Computed values

[r2SCAN] orthorhombic CsCuF6Mg in Imma, No. 74: nearest-neighbour bond length d(Cu–F) = 1.87 Å, nearest-neighbour bond length d(Mg–F) = 1.94 Å, nearest-neighbour bond length d(Cs–F) = 3.05 Å